Computed values

1. non-crystalline Ga-Zn oxide of metal composition Ga:Zn = 2:1, O atom (bonded to 3 Zn; 3.12 Å from the defect) at an O vacancy (charge 0; the missing O was bonded to 2 Ga and 2 Zn; nearest metals Ga at 1.4 Å, Ga at 1.6 Å, Zn at 2.1 Å, Zn at 2.6 Å and Ga at 3.4 Å): r2SCAN meta-GGA (remark: not checked against measurements; a learned potential made the glass; with the core hole its sign may differ) O 1s BE shift (initial state only) vs. mean O BE of the defect-free film -1.12 eV, initial-state O 1s core-level binding energy shift relative to the same atom in the defect-free structure 0.11 eV
2. the reaction HCOOH* → COOH* + H* on Mo(110) precovered with 1.7 PhEt per nm², 1.75 nm² cell, PhEt: ethylbenzene: optB88-vdW//rev-vdW-DF2 (remark: not checked against measurements; the search may have missed a lower arrangement of the layer) reaction energy at infinite separation of the adsorbed species -0.49 eV
3. amorphous 1:3:2 indium-gallium-zinc oxide, metal with a share of the trapped electrons at an O vacancy (charge 0): LAK on r2SCAN geometries (remark: such values missed their lab check; a learned potential made the glass) maximum absolute ⁷¹Ga quadrupolar coupling constant C_Q among 23 sites where that atom is Ga 29.7 MHz, SD (1σ) of absolute ⁷¹Ga C_Q values (23 Ga sites) 6.6 MHz
4. Si DB backed by three O atoms near the Si0.75Ge0.25(001)/SiO2 interface, Si0.75Ge0.25 strained to Si, 3.6 Å into the amorphous SiO2 from interface 2, total charge 0, reaction: Si-H + HF → Si-F + H2: r2SCAN meta-GGA (remark: one path at one site in one model; the products have a lower arrangement; not checked against measurements) reverse barrier 2.57 eV, reaction energy ΔEr (EFS − EIS) -0.96 eV
5. V_O–H complex near the a-Al2O3/a-In3GaZn2O8 interface, 1.3 Å into the amorphous Al2O3 from interface 1: r2SCAN meta-GGA (remark: one site in one model; the passivant doesn't stay bonded at the defect; its depth differs with its charge; this method missed its lab check) oxygen-hydrogen bond length, charge state +3 0.967 angstrom, harmonic O-H stretching-mode wavenumber (q = +3) 3750 1/cm, O-H stretch wavenumber with anharmonic correction, charge +3 3581 1/cm, harmonic O–²H stretching frequency, charge state +3 2730 1/cm, anharmonic O-D LVM wavenumber, q = +3 2640 1/cm
6. wurtzite GaN [P63mc], Si on Ga's site, charge +1, C3v symmetry, local vibrational mode: the 5th highest of 5, in a phonon gap: r2SCAN meta-GGA fraction of the mode's kinetic energy localized on the defect's Si atom 0.41, fraction of the mode's kinetic energy on one N atom 1.79 Å from the defect Si atom 0.12, kinetic energy distribution (KED) fraction for the most strongly contributing of 3 N atoms located 1.78 Å from the defect Si 0.06, proportion of the vibrational mode's kinetic energy carried by an N neighbour 1.78 Å away from the Si of the defect (2nd greatest share of 3 such neighbours) 0.06, fraction of the mode's kinetic energy on an N atom 1.78 Å from the defect's Si (3rd largest fraction among 3 such atoms) 0.05, angle between the c axis and the displacement of the defect Si atom 1 deg
7. a-InGaZnO4 (cooling rate 270 K/ps), Zn atom (neighbours O at 1.95, 2.04 and 2.05 Å; H at 1.61 Å; nearest metal Zn at 2.75 Å; 1.61 Å from the defect) at an O vacancy holding two H (charge 0; as two H on metals; the missing O was bonded to 3 Zn; nearest metals Zn at 1.6 Å, Zn at 2.1 Å, Zn at 2.3 Å, Zn at 3.1 Å and In at 3.7 Å): r2SCAN meta-GGA (remark: such values missed their lab check; a learned potential made the glass; the sign means little, as η is near 1) zinc-67 quadrupolar coupling C_Q 13.4 MHz, asymmetry parameter of the nuclear quadrupole interaction 0.96
8. Pb single atom on freestanding graphene with a one-hexagon pore whose 6 edge atoms are singly passivated by H: rev-vdW-DF2 on r2SCAN+rVV10 geometries (remark: the same calculation in r2SCAN+rVV10 missed its lab check) adsorption energy at the most stable site, relative to the isolated atom (positive = bound) 1.20 eV, transition-state energy relative to the isolated atom, for passage through the sheet 0.68 eV, energy relative to an adatom on the pristine sheet at its deepest site -0.73 eV, transition-state energy for passing through the sheet, relative to an adatom on the pristine sheet 1.15 eV
9. La2Rh2Cd [P4/mbm, #127], r2SCAN structure: r2SCAN+SOC + Boltzmann transport with a constant relaxation time (remark: the same calculation in r2SCAN missed its lab check on Hall coefficients for a constant mean free path) normal Hall coefficient at 295 K (low field along a, negative for n-type conduction) -5.13 ×10⁻¹⁰ m³/C, ordinary Hall resistivity per unit field ρH/B at 295 K for weak B along c (negative for electron-like conduction) -9.09 ×10⁻¹⁰ m³/C, ordinary Hall effect (OHE) coefficient averaged over orientations at 295 K (weak field, negative for electrons) -6.45 ×10⁻¹⁰ m³/C
10. O atom elimination from MoOS upon gas-phase electron capture to leave the MoS⁻ anion: PBE0-D3(BJ)//ωB97X-D3(BJ) (remark: not checked against measurements) minimum energy thermochemically required for the reaction at 0 K 4.50 eV
11. the reaction SiF3* → SiF2* + F* on Ru(0001): harmonic transition-state theory on r2SCAN+rVV10//rev-vdW-DF2 (remark: the same calculation in rev-vdW-DF2 missed its lab check on barriers) log10 kf(200 °C) in s⁻¹ 0.8, log10 kf(300 °C) in s⁻¹ 2.9, log10 kf(400 °C) in s⁻¹ 4.5, log10 of the reverse reaction rate per site in s⁻¹ at unit coverages and 300 °C 9.1
12. clean Cu(111), (cyclopentadienyl)tris(dimethylamido)hafnium adsorbed on a full inhibitor layer of acetylacetone (enol) (bound by Hacac → C5H7O2* + ½ H2; 2.7 per nm²), less one molecule per cell,, 1.48 nm² cell: transition-state theory on rev-vdW-DF2//r2SCAN+rVV10 (remark: not checked against measurements; with estimated vibrations) Arrhenius E_des for intact molecular desorption at 250 °C 0.82 eV, log10 of the rate coefficient for molecular desorption in s⁻¹ at 150 °C 9.3, log10 of the rate coefficient for molecular desorption in s⁻¹ at 250 °C 11.2, log10 of the rate coefficient for molecular desorption in s⁻¹ at 350 °C 12.5
13. P_S–V_S complex with both defects in the same S plane of free-standing monolayer 2H-MoS2: rev-vdW-DF2 (remark: such values missed their lab check) (0/+) defect level above the top of the valence band -0.26 eV, (0/+) defect level below the bottom of the conduction band 1.98 eV, (+1/0) transition level referenced to vacuum -6.42 eV, (-/0) defect level above the top of the valence band 0.61 eV, (-/0) defect level below the bottom of the conduction band 1.12 eV, (0/-1) transition level referenced to vacuum -5.55 eV
14. Hf–O bond-breaking reaction in the etching of HfO2 by aqueous HF2⁻ with NH4⁺, modeled by the Hf(OH)3-OHf(OH)3 cluster, 3 further explicit waters, etchant at 1 mol/L, its parts already together, an alternative to the lowest path found, a path on which the metal first binds the new group: PBE0-D3(BJ)/SMD//B3LYP-D4 (remark: this method missed its lab check; the metal has fewer neighbors than in many solids, so may react far more easily than its film; the metal may hold too few waters; ωB97M-V's barriers on metals are below measured ones; forms with a further bridge, which can be much lower, were left out) activation free energy at 25 °C (largest rise from the reactants or any earlier minimum) 74.9 kJ mol⁻¹
15. TiO2 in the rutile structure with Al on 2 of the Ti sites and 1 O site left vacant in 16 formula units, lowest arrangement found, (101) film strained 50% of the way to the lattice of IrO2, space group P1, the ideal rutile cell's axes: DFT (PBEsol) (remark: not checked against measurements; the rutile cell can't hold a distortion that may lower it; functionals give different space groups; for one orientation of the dopants; undoped rutile TiO2 comes out much too soft; includes local shifts around the defects) polar displacement parallel to a averaged over titanium sites 0.036 angstrom, mean polar displacement Δ_Ti along b 0.035 angstrom, site-averaged Ti polar displacement δc 0.029 angstrom
16. non-crystalline In-Zn oxide of metal composition In:Zn = 2:1, In atom (neighbours O at 2.13, 2.13, 2.14, 2.17 and 2.22 Å; nearest metal In at 3.19 Å; 2.17 Å from the defect) at an O vacancy (charge +1; the missing O was bonded to 3 In; nearest metals In at 1.9 Å, In at 2.1 Å, In at 2.2 Å, Zn at 3.5 Å and Zn at 3.6 Å): r2SCAN meta-GGA (remark: a learned potential made the glass; the structure isn't a minimum in HSE06; it may ionize in a larger cell; this form is never the stable one in HSE06) site-projected s spin magnetisation (PAW sphere) 0.010 electrons, on-site p spin magnetisation within the PAW radius 0.007 electrons, atomic d spin population ρd within the PAW radius 0.004 electrons
17. amorphous 2:3:1 indium-gallium-zinc oxide, metal atom (of those within 4 Å) whose 1s level changes most at an O vacancy (charge +2): HSE06 ΔSCF on r2SCAN geometries (remark: not checked against measurements; a learned potential made the glass; some sites include a lasting rearrangement of the glass) Ga 2p binding energy shift scatter (1σ, 6 sites where the selected atom is Ga) 0.40 eV
18. aluminum- and germanium-doped Pca2_1 ZrO2 with the two dopants on 12.5% and 6.25% of the cation sites respectively and 3.12% of the O sites vacant for charge compensation, stress-free, one quasi-random Zr26Al4Ge2O62 cell, single domain, axis 1 the long one and 3 along the polarization as counted from fluorite: DFT-LDA (remark: not checked against measurements; the polar phase is strongly distorted) C44 46 GPa, C55 30 GPa, C66 83 GPa
19. Si–O bond cleavage in Si(OH)3-OSiH3 (a cluster model of SiO2) by HF in aqueous solution, 3 further explicit waters, etchant at 1 mol/L, associative path: LC-ωPBE-D3(BJ)/SMD//B3LYP-D4 (remark: this method missed its lab check) Gibbs free energy of the reactant complex relative to the separated reactants at 25 °C 18.1 kJ mol⁻¹, ΔG_TS1 vs. isolated reactants (Si–F bond making plus 2 H transfers, T = 25 °C) 59.0 kJ mol⁻¹, Gibbs free energy of the first intermediate (adduct) relative to the separated reactants at 25 °C 38.7 kJ mol⁻¹, free energy of intermediate 2 (an adduct) with respect to the isolated reactants at 25 °C 42.8 kJ mol⁻¹, free energy of the product complex with respect to the isolated reactants at 25 °C 16.8 kJ mol⁻¹
20. alpha-aluminium oxide, P at the Al position (PAl), net spin 1 μB at charge +1 and 0 μB at charge 0: DD-r2SCAN (remark: one charge is never the lowest (negative U); such barriers missed their lab check, and real ones can be far lower) Marcus electron-capture barrier, q = +1 0.96 eV, Marcus activation energy for hole capture by the defect in charge state 0 1.76 eV
21. ordered Hf0.5Zr0.5O2 [Pc, #7], Sc–H defect pair (Sc_{Hf}–H_{i}), polar orthorhombic phase, Hf and Zr in alternate (001) planes, charge 0, C1 symmetry: r2SCAN meta-GGA bond length r(H–O) in the defect centre 0.971 angstrom, H...O separation between the hydrogen of the defect and the closest acceptor it points towards 2.07 angstrom, total spin moment m_spin 0 μ_B
22. wurtzite Al0.75Sc0.25N with Zn on 4.17% of the cation sites and Si on 4.17% of the cation sites, stress-free, one quasi-random Al32Sc12Si2Zn2N48 cell: r2SCAN meta-GGA (remark: the same calculation in r2SCAN+rVV10 missed its lab check) in-plane optical dielectric constant (perpendicular to c) 4.85, ε∞ parallel to c 5.07
23. hydroxylated wurtzite ZnO(0001) surface with 5.6 OH per nm² in bridge sites, Zr atom (in Cl3Zr; bonded to 3 Cl, and to 2 O of the surface) of the adsorbed product of the step O-H* + ZrCl4 → O-ZrCl3* + HCl, coverage 0.92 per nm²: HSE06 ΔSCF on r2SCAN+rVV10 geometries (remark: its lab check passed, but had no case like this; the slab has an unscreened polarization field; the slab's own field lowers the top's lines by roughly 0.2 eV against the substrate's; its calibration, in a metal, may not carry over; the product may have lower forms; less sure, as electrons probably drifted into a level that the hole pulls down; less sure for a transition metal in a compound) binding energy Eb of the zirconium 3d5/2 level with respect to the vacuum level of the surface without adsorbates (calibrated to one measured line) 184.75 eV
24. amorphous In-Ga-Zn oxide (In:Ga:Zn = 5:1:6), O atom (bonded to 2 In and 1 Zn at 1.90 to 2.16 Å), defect-free, quenched sample 2: LAK on r2SCAN geometries (remark: such values missed their lab check; a learned potential made the glass) electric quadrupole coupling constant C_Q of the O-17 nucleus 2.95 MHz
25. Si(100)-(2×1):F with one F on each dimer atom, etch step (*Si)2SiF2 + HF(g) → (*Si)SiF3 + *SiH (HF breaking the Si-Si back bond; once the site has reacted with 1 F2), 1.18 nm² cell: rev-vdW-DF2//r2SCAN+rVV10 (remark: not checked against measurements) adsorption energy before reaction (negative if bound) -0.28 eV, reaction energy relative to the separated reactants -1.15 eV
26. 3C-SiC [F-43m], Ni on Si's site, in its lowest form at each charge: r2SCAN meta-GGA (remark: not checked against measurements) Ω_rel for q = +1 with EF at the valence-band maximum 0.7 Å^3, relaxation volume in charge state +1 with the Fermi level at the conduction band minimum 0.3 Å^3, slope of defect formation energy vs. (001) biaxial tensile strain, charge state +1, Fermi level at VBM -14 meV/%, rate of change of the formation energy with uniaxial-stress tensile strain along [110], q = +1, Fermi energy at the valence band edge, lowest value over orientations -7 meV/%, max ∂E_form/∂ε for [110] uniaxial stress, tension positive, maximum taken over orientations, charge state q = +1, εF = VBM -7 meV/%
27. OH-terminated amorphous SiO2 (4.1 OH nm⁻²), loss peak (mostly the O-H stretch of hydrogen-bonded OH bonded to Mo and Si) in the infrared difference spectrum (after less before, reacting groups only, field normal to the surface, 20 cm-1 line width) of the step O-H* + O-MoCl4* → (O)2MoCl3* + HCl (earlier: MoCl5 binds at O-H and loses Cl as HCl), 1.5 nm² cell: r2SCAN+rVV10 (remark: not checked against measurements; one small patch, and a learned potential made the glass; the product may have lower forms) equivalent single-line IR intensity of the bleach (peak-height basis, per cell) 1.6 km/mol
28. aqueous conversion of [Bi(C2H3N3)(OH)(H2O)4]²⁺ (pentagonal pyramidal, singlet, ligand bound by 1 ring N, protonated at ring N) to [Bi(C2H3N3)(OH)(H2O)3]²⁺ (square pyramidal, singlet, ligand bound by 1 ring N, protonated at ring N), balanced by liquid water; ligand, in any protonation state: 1,2,4-triazole: LC-ωPBE-D3(BJ)/SMD//B3LYP-D4 with no outer waters (remark: not checked against measurements) standard free energy change ΔG° at 25 °C -7.6 kJ mol⁻¹
29. dissociative electron attachment to gas-phase SnH3(NH2) forming NH2⁻ and SnH3: r2SCAN-D4//ωB97X-D3(BJ) (remark: not checked against measurements) minimum energy thermochemically required for the reaction at 0 K 2.37 eV
30. reaction Al(acac)(CH3)2* → Al(acac)(CH3)* + CH3* on Al-terminated θ-CuAl2(001), acac: acetylacetonate: optB88-vdW//rev-vdW-DF2 (remark: this method puts whole depositions too far uphill) reaction energy at infinite separation of the adsorbed species -0.14 eV
31. MIM structure with a monoclinic HfO2(010) dielectric and TiN(001) electrodes, interstitial N (2.1 Å into the monoclinic HfO2(010) from the electrode's outer plane; nearest its centre are N at 0.0 Å, Ti at 2.1 Å and Hf at 2.2 Å) in a stack: PBEsol on r2SCAN geometries (remark: atoms' shifts narrowly missed their lab check; one small model of the interface; the stack has a lower, rebuilt form; includes a wider rearrangement of the stack; atoms move off their sites) defect-induced O 1s BE shift in the initial-state approximation (one atom, 3.1 Å from the defect center) -0.55 eV, defect-induced O 1s BE shift in the initial-state approximation (one atom, 3.2 Å from the defect center) -0.19 eV
32. amorphous Si3N4 with 4.3 NH2 and 4.3 NH per nm², MoO2Cl2 adsorbed on a full inhibitor layer of CF3C2H4SH (bound by CF3C2H4SH + NH2* → C3H4SF3* + NH3; 3.4 per nm²), 1.16 nm² cell: optB88-vdW//r2SCAN+rVV10 (remark: not checked against measurements; one patch of a glass that a learned potential made; the slab has a lower form) adsorption energy of the intact molecule, negative when bound -0.64 eV